## alpha-quartz SiO2 (space group P3221), N on O's site next to S on O's site, charge -1, atom: N with 2 Si at 1.61 to 1.63 Å, part of the defect
HSE06 ΔSCF on r2SCAN geometries results
remark: such values missed their lab check
N 1s core-level shift with respect to N_O in the -1 charge state: 0.19 eV